WTe2 in Pmn2_1, under biaxial strain of -1.2% in the (001) plane | r2SCAN+D3(BJ) | cell volume per atom 25.7 Å³ per atom
FeCoNi in Imm2 | MACE-MPA-0 (machine-learned potential) | cell volume per atom 11.3 Å³ per atom